Computed values

With DFT-r2SCAN, we obtain for Ta in an interstitial position (Ta_{i}) in monoclinic hafnia [P2_1/c] (charge +3) (remark: the ground state's spin is unsure) a net Bader charge of one hafnium atom located 3.0 Å from the centre of the defect of 2.60 e, a net Bader charge of one hafnium atom located 3.1 Å from the centre of the defect of 2.62 e, a net Bader charge of one hafnium atom located 3.3 Å from the centre of the defect of 2.66 e, a mean Bader charge on 2 O atoms at 3.3 Å from the defect centre of -1.35 e and a net Bader charge of one oxygen atom located 4.7 Å from the centre of the defect of -1.30 e.